First-principles data

[r²SCAN] SnCu4Sb [R-3m] (remark: doubtful: the cells may differ in a second way, such as a distortion that only some of them made, so their differences needn't come from the stated change): near-Fermi-level density of states (DOS, window half-width ≈ 0.2 eV) = 0.340 states/eV per atom, polarization-averaged intraband plasma energy = 6.686 eV, orientation-averaged ρλ product = 10.50 10⁻¹⁶ Ω m²
[GGA-PBEsol] AuPdTi4 [Cmmm]: near-Fermi-level density of states (DOS, window half-width ≈ 0.2 eV) = 0.605 states/eV per atom
[WC] MgCuIn [I4mm]: near-Fermi-level density of states (DOS, window half-width ≈ 0.2 eV) = 0.274 states/eV per atom
[GGA-PBEsol] MoCuNi2 [I-4m2]: near-Fermi-level density of states (DOS, window half-width ≈ 0.2 eV) = 1.030 states/eV per atom, average Fermi velocity = 2.170 10⁵ m/s, Voigt–Reuss–Hill shear modulus = 66.07 GPa, Hill-averaged Young's modulus = 181.4 GPa, elastic stiffness c11 = 297.9 GPa, elastic stiffness c12 = 206.4 GPa